{"compound": "gas-phase dissociative ionization e⁻ + HNEtMe → CH2NHMe + CH3⁺ + 2 e⁻", "system": "parent molecule: ethylmethylamine", "method": "B2GP-PLYP-D3(BJ)//ωB97X-D3(BJ)", "remark": "this method's mean absolute error is over its lab check's limit", "0 K thermochemical threshold energy [eV]": 13.12}